First-principles data

- NbMoO5 (space group Amm2): DFT (PBEsol) longest Nb bond length in the first coordination shell 2.006 Å
- Ta3Nb2VN6 (space group Pm), -1% biaxial strain in the (100) plane: DFT (PBE) longest Nb bond length in the first coordination shell 2.288 Å, strain along the (100) plane normal 0.593 %
- orthorhombic HfTaNb2C4 (space group No. 65), at 1.5 GPa: r2SCAN meta-GGA longest Nb bond length in the first coordination shell 2.254 Å, volume change -0.488 %
- monoclinic Nb2AsP (space group No. 8), under uniaxial strain of -3% in the [100] direction: r2SCAN meta-GGA longest Nb bond length in the first coordination shell 2.633 Å, avg. transverse strain εT 0.786 %
- orthorhombic TiNbSi2 (space group No. 71): DFT (PBEsol) longest Nb bond length in the first coordination shell 2.900 Å
- orthorhombic KCu2NbSe4 (space group No. 40): DFT (PBE) longest Nb bond length in the first coordination shell 2.473 Å
- orthorhombic TiTaNbRu3 (space group No. 25): DFT (PBEsol) longest Nb bond length in the first coordination shell 3.276 Å
- orthorhombic NbMo3 (space group No. 65): r2SCAN meta-GGA longest Nb bond length in the first coordination shell 2.806 Å
- orthorhombic Ta3NbC4 (space group No. 65): DFT (PBEsol) longest Nb bond length in the first coordination shell 2.231 Å
- orthorhombic Nb3Mo3PtAl (space group No. 25), (100) biaxial strain, ε = -2.25%: DFT (PBEsol) longest Nb bond length in the first coordination shell 3.098 Å, strain along the (100) plane normal 1.438 %
- NbWMoSi6 (space group Imm2), at 4 GPa: r2SCAN meta-GGA longest Nb bond length in the first coordination shell 2.648 Å, volume change -1.832 %
- orthorhombic TaNbO4 (space group No. 65), at 12 GPa: DFT (PBE) longest Nb bond length in the first coordination shell 2.061 Å, volume change -4.379 %
- orthorhombic VNbO4 (space group No. 65), under uniaxial strain of -3% in the [100] direction: DFT (PBEsol) longest Nb bond length in the first coordination shell 2.011 Å, avg. transverse strain εT 0.768 %
- orthorhombic TaNbMo2P4 (space group No. 38), (001) biaxial strain, ε = -1.5%: r2SCAN meta-GGA longest Nb bond length in the first coordination shell 2.519 Å, strain along the (001) plane normal 1.267 %
- orthorhombic NbWTe4 (space group No. 31), (100) biaxial strain, ε = -1.2%: PBE+D3(BJ) longest Nb bond length in the first coordination shell 2.899 Å, strain along the (100) plane normal 0.663 %
- Nb3AsP2 (space group Imm2), +1% uniaxial strain along [100]: DFT (PBE) longest Nb bond length in the first coordination shell 2.627 Å, avg. transverse strain εT -0.322 %